According to DFT-HSE06, an O vacancy with added F near the interface of SiO₂ on the (001) surface of Si (model 3) (d_int = 1.8 Å (in a-SiO₂, from interface #1)) (remark: one site in one model; not checked against measurements) has a passivation reaction energy (negative if exothermic) exchanging atoms with F2 molecules (Fermi level at mid-gap of Si) of -3.69 eV and a passivation reaction energy (negative if exothermic) from HF, releasing 1/2 H2 (Fermi level at mid-gap of Si) of -0.78 eV.